First-principles data

formula	system	theory	remark	segregation energy relative to a substitutional site in bulk TiSi2 (negative = favorable segregation) [eV]
Si-site As at the (131) twin boundary in the C54 phase of TiSi2	substituting on the most compressed Si site, one solute atom per 0.73 nm², with a the shortest axis and c the longest	r2SCAN	not checked against measurements	0.15